DFT results

- Ca7MnHf6N14 (R-3): r²SCAN (remark: the magnetic order is undecided) magnetization M 0.11 Bohr magnetons per atom
- NaAlSiO4 (I-4): r²SCAN magnetization M 0.00 Bohr magnetons per atom
- NaTlF4 (P3): r²SCAN+rVV10 magnetization M 0.00 Bohr magnetons per atom
- Rb3Al11O18 (P-3m1): r²SCAN+rVV10 magnetization M 0.00 Bohr magnetons per atom
- ScMoCo2SiAs (Pmn21): r²SCAN+rVV10 (remark: the magnetic order is undecided) magnetization M 0.00 Bohr magnetons per atom
- La2Zn2SbAsO2 (Pmma): HSE06 magnetization M 0.00 Bohr magnetons per atom
- Rb2BiSb (P212121): r²SCAN+rVV10 magnetization M 0.00 Bohr magnetons per atom
- Nb16InPbSi6C8 (P-6): PBEsol magnetization M 0.00 Bohr magnetons per atom
- Y4MnS7 (Cm): r²SCAN magnetization M 0.00 Bohr magnetons per atom
- CdP2O6N2H6 (P3): r²SCAN+D4 magnetization M 0.00 Bohr magnetons per atom
- CaFeB2 (Pnma): r²SCAN magnetization M 0.00 Bohr magnetons per atom
- NiPt3 (P-1): r²SCAN magnetization M 0.00 Bohr magnetons per atom